Q: What does HSE06 give for an O vacancy with added 2 H near the interface of amorphous Al2O3 on amorphous In3GaZn2O8 (5.2 Å into the amorphous Al2O3 from interface 1) (remark: one site in one model)?
A: The net spin moment (charge state 0) is 0.00 μB.

Q: What does HSE06 give for N adatom on free-standing monolayer 2H-MoTe₂ (remark: the same atoms are lower as another defect; such sites, shapes and spins missed their lab check)?
A: The net spin moment (charge -1) is 0.0 μB, the distance from the N atom to its nearest neighbour, Te (charge -1) is 1.99 Å, the height of the N atom above the sheet's outer atomic plane (charge -1) is 0.13 Å and the Bader charge of the N atom (charge -1) is -1.29 e.

Task: estimate the HSE06 result for an N dangling bond (backed by two Si) near the interface of Si3N4 on Si(111) (0.8 Å into the amorphous Si3N4 from interface 1) (remark: one site in one model).
Answer: net spin moment (charge state 0) 1 μB, length of the N atom's shortest bond, to Si (charge state 0) 1.664 Å, intrinsic atomic orbital (IAO) charge of the N atom (charge state 0) -1.03 e and largest Hirshfeld spin of one atom, on N (charge state 0) 0.28 μB

Q: What does HSE06 give for a Si dangling bond (backed by three Si, a model of the Pb1 centre) with P in place of the Si near the interface of SiO₂ on (001)-oriented Si (Si side of interface 2, d = 0.7 Å) (remark: one site in one model)?
A: The net spin moment (charge state 0) is 0.00 μB, the length of the P atom's shortest bond, to Si (charge state 0) is 2.288 Å and the intrinsic atomic orbital (IAO) charge of the P atom (charge state 0) is -0.34 e.

Task: estimate the r2SCAN result for an extra Cu atom in amorphous SiOₓ with x = 1.5 (charge +1, mean over cells' lowest sites) (remark: the glass is a bond-switching model).
Answer: net spin moment 0 μB

Q: What does HSE06 give for an O vacancy with added 2 H near the interface of amorphous Al2O3 on amorphous InGaZnO4 (5.1 Å into the amorphous Al2O3 from interface 1) (remark: one site in one model; the passivant doesn't stay bonded at the defect)?
A: The net spin moment (charge state +4) is 0.00 μB.

Task: estimate the HSE06 result for V_Ga–3H near the a-HfO₂/a-InGa₃Zn₂O₈ interface (in the amorphous InGa₃Zn₂O₈, 3.0 Å away from interface 1) (remark: one site in one model).
Answer: net spin moment (charge state 0) 0.00 μB

Q: What does HSE06 give for Au on N's site in free-standing monolayer h-BN (remark: such sites, shapes and spins missed their lab check)?
A: The net spin moment (charge 0) is 0.0 μB, the distance from the Au atom to its nearest neighbour, B (charge 0) is 2.06 Å, the Bader charge of the Au atom (charge 0) is -0.47 e, the net spin moment (charge -1) is 1 μB, the distance from the Au atom to its nearest neighbour, B (charge -1) is 2.07 Å and the Bader charge of the Au atom (charge -1) is -0.70 e.

Q: What does HSE06 give for O vacancy with added H near the amorphous Al₂O₃/amorphous InGaZn₄O₇ interface (in the amorphous InGaZn₄O₇, 1.0 Å away from interface 1) (remark: one site in one model)?
A: The net spin moment (charge state +1) is 0.00 μB, the length of the H atom's shortest bond, to Ga (charge state +1) is 1.602 Å and the intrinsic atomic orbital (IAO) charge of the H atom (charge state +1) is -0.22 e.

Task: estimate the r2SCAN+rVV10 result for one H2 molecule on free-standing pristine monolayer InSe (physically adsorbed).
Answer: net spin moment 0.00 μB

Q: What does HSE06 give for a Si dangling bond (backed by two N and one O) with added F near the interface of Si4O5N2 on Si(001) (in the amorphous Si₄O₅N₂, 4.1 Å away from interface 1) (remark: one site in one model)?
A: The net spin moment (charge state 0) is 0.00 μB, the length of the F atom's shortest bond, to Si (charge state 0) is 1.597 Å and the intrinsic atomic orbital (IAO) charge of the F atom (charge state 0) is -0.55 e.

Q: What does HSE06 give for H on Se's site in free-standing monolayer 2H-MoSe2 (remark: such sites, shapes and spins missed their lab check)?
A: The net spin moment (charge -1) is 2 μB, the distance from the H atom to its nearest neighbour, Mo (charge -1) is 2.04 Å and the Bader charge of the H atom (charge -1) is -0.40 e.

Q: What does HSE06 give for Ru on Hf's site in free-standing monolayer 1T-HfS2 (remark: such sites, shapes and spins missed their lab check)?
A: The net spin moment (charge +2) is 2 μB, the distance from the Ru atom to its nearest neighbour, S (charge +2) is 2.35 Å, the Bader charge of the Ru atom (charge +2) is 0.97 e, the net spin moment (charge +1) is 3 μB, the distance from the Ru atom to its nearest neighbour, S (charge +1) is 2.33 Å and the Bader charge of the Ru atom (charge +1) is 1.09 e.

Q: What does HSE06 give for an O vacancy near the interface of Al2O3 on Si(001) (1.4 Å into the amorphous Al2O3 from interface 1, the upper (001) face of Si against Al2O3, at a site bonded to 2 Al + 1 Si) (remark: one site in one model)?
A: The net spin moment (charge state 0) is 0.00 μB and the shortest distance across the vacancy, Al-Al (charge state 0) is 2.83 Å.

Q: What does HSE06 give for a C dangling bond (backed by three Si) with added SH near the interface of SiO2 on the polar faces of 4H-SiC (4H-SiC(000-1) C-face/SiO₂, interface no. 2, 0.9 Å on the semiconductor side) (remark: one site in one model)?
A: The net spin moment (charge state +1) is 1 μB and the largest Hirshfeld spin of one atom, on S (charge state +1) is 0.49 μB.

Q: What does HSE06 give for substitutional vanadium at the Mo site with an adjacent H adatom in free-standing monolayer 2H-MoS₂ (remark: such sites, shapes and spins missed their lab check)?
A: The net spin moment (charge -1) is 1 μB, the distance from the V atom to its nearest neighbour, S (charge -1) is 2.29 Å, the Bader charge of the V atom (charge -1) is 1.45 e, the distance from the H atom to its nearest neighbour, S (charge -1) is 1.36 Å and the Bader charge of the H atom (charge -1) is 0.04 e.